Calculated properties

When ScInSe2 (R-3m) is calculated with DFT (PBEsol), the C44 is 31.72 GPa, the VRH Poisson's ratio is 0.252, the polycrystalline longitudinal sound velocity is 3.973 km s⁻¹, the transverse sound velocity v_t of the polycrystalline aggregate is 2.289 km s⁻¹ and the Debye temperature from elastic constants is 261.7 K.
We ran DFT (PBEsol) on triclinic Cu2ZnGeS2Te2 (P1) and found that its lowest photon energy hν with α ≥ 10 μm⁻¹ is 1.034 eV, its R at 589 nm is 31.47 %, its optical constant n at 589 nm is 3.318, its absorption index k at 589 nm is 0.850, its optical constant n at 193 nm is 1.769 and its absorption index k at 193 nm is 2.150.